Computed values

Compound  Symmetry  Functional  Atomic volume [Å3/atom]
MoN$_{2}$  #187  r2SCAN+rVV10  9.4